Calculated properties

r2SCAN gives a Zn atom (bonded to 3 O; 3.12 Å from the defect) at interstitial H (charge +1; as a hydroxyl; nearest metals Ga at 2.5 Å, Zn at 2.6 Å, In at 3.0 Å, Zn at 3.0 Å and Zn at 3.1 Å) in amorphous In-Ga-Zn oxide (In:Ga:Zn = 1:3:6) (remark: such values missed their lab check; a learned potential made the glass) a ⁶⁷Zn quadrupolar coupling constant C_Q of 60.5 MHz and an electric field gradient asymmetry parameter of 0.19.